DFT results

Al3 Hg2 In1 Se8 in C2 / PBE+D3 / harmonic mean of the directional hole effective masses 0.317 m_0
Al3 Co1 in Pm-3m / PBEsol / incompressibility 135 GPa
ordered Ga<sub>0.8</sub>Al<sub>0.2</sub>Sb in Imm2 / PBE (remark: without LO-TO splitting) / highest phonon wavenumber at q = 0 (without LO–TO splitting) 306 cm^-1
ZrNi4As2 in P42/mnm, (001) surface, 5.6 Å film / PBEsol / near-Fermi-level density of states (DOS, window half-width ≈ 0.2 eV) 0.871 states/eV per atom
N6 Sn1 Ti5 in C2/m, neutral nitrogen vacancy (next to 2 Sn and 4 Ti), 24-atom cell, from the pure elements / r2SCAN / E<sub>form</sub> 1.69 eV
CsPbBrCl<sub>2</sub> perovskite in P4/mmm / LDA / electron effective mass 0.17 m_0
Nb1 Te4 W1 in P-6m2, neutral tungsten vacancy, 24-atom cell / LDA / near-Fermi-level density of states (DOS, window half-width ≈ 0.4 eV) 0.722 states/eV per atom
CsLaSi4 in C2221, (110) surface, 6.7 Å film / PBE (remark: doubtful: it includes the strain energy of another functional's geometry) / surface energy 0.07 J/m²